Calculated properties

r²SCAN-D4//ωB97X-D3(BJ) run on gaseous MoMeF2⁻, quintet, anion of: difluoro(methyl)molybdenum (remark: the singlet is spin-contaminated, so the true gap may differ much) finished: electronic energy of the singlet relative to the quintet = 0.52 eV